Crystal & Space group & Method & Mean free path of electrons at 300 K in r2SCAN [nm] \\
\hline
PtTe2 & P-3m1 & phonons alone in r2SCAN, at 300 K & 8.4 \\
tetragonal SrCu$_{2}$Ga$_{2}$ & I4/mmm & phonons alone in r2SCAN, at 300 K & 7.2 \\
hexagonal YGaAl & P$\bar{6}$m2 & phonons alone in r2SCAN, at 300 K & 7.5 \\
tetragonal ThAu$_{2}$Si$_{2}$ & I4/mmm & phonons alone in r2SCAN, at 300 K & 7.1 \\
B1 scandium monophosphide & - & phonons alone in r2SCAN, at 300 K & 32.7 \\
hexagonal CaVB$_{4}$ & P6/mmm & phonons alone in r2SCAN, at 300 K & 6.3 \\
NbGaGe & Fdd2 & phonons alone in r2SCAN, at 300 K & 9.0 \\
K2SrCu & R-3m & phonons alone in r2SCAN, at 300 K & 37.3 \\
hexagonal BaPt & P6$_{3}$/mmc & phonons alone in r2SCAN, at 300 K & 19.4 \\
hexagonal BaAuSi & P$\bar{6}$m2 & phonons alone in r2SCAN, at 300 K & 4.6 \\
tetragonal BaAgSn$_{3}$ & I4mm & phonons alone in r2SCAN, at 300 K & 11.8 \\
tetragonal V$_{2}$Ru & I4/mmm & phonons alone in r2SCAN, at 300 K & 8.7 \\
LaCoBeP₂ (lanthanum cobalt beryllium phosphide) & I4̄m2 & phonons alone in r2SCAN, at 300 K & 3.5 \\
SrMg4Si & Cmcm & phonons alone in r2SCAN, at 300 K & 14.6 \\
alpha-ditantalum carbide & P$\bar{3}$m1 & phonons alone in r2SCAN, at 300 K & 17.7 \\
tetragonal yttrium palladium borocarbide (YPd$_{2}$B$_{2}$C) & I4/mmm & phonons alone in r2SCAN, at 300 K & 2.4 \\
tetragonal Rb$_{2}$K$_{7}$(BH$_{4}$)$_{2}$ & I$\bar{4}$m2 & phonons alone in r2SCAN, at 300 K & 36.2 \\
trigonal NaLaCu$_{2}$P$_{2}$ & P$\bar{3}$m1 & phonons alone in r2SCAN, at 300 K & 16.8 \\
cubic YbAu$_{2}$In & Fm$\bar{3}$m & phonons alone in r2SCAN, at 300 K & 6.3 \\
Ni3Pd3Ge2As & P-62m & phonons alone in r2SCAN, at 300 K & 16.4 \\
orthorhombic La$_{3}$Mg$_{2}$Be$_{2}$Si$_{4}$ & Pmmm & phonons alone in r2SCAN, at 300 K & 5.2 \\
tetragonal Th$_{4}$PdAg & I422 & phonons alone in r2SCAN, at 300 K & 2.7 \\
alpha-NbPd$_{3}$ & - & phonons alone in r2SCAN, at 300 K & 12.0 \\
tetragonal ThSbTe & P4/nmm & phonons alone in r2SCAN, at 300 K & 7.1 \\